Calculated properties

| Compound | Space group | System | Theory | Computed largest E_g near the Fermi energy [eV] | Computed HOMO-LUMO gap [eV] |
|---|---|---|---|---|---|
| Cd6SSe2Te3 | C222 | neutral F interstitial, 24-atom cell | HSE | 1.454 | 0.000 |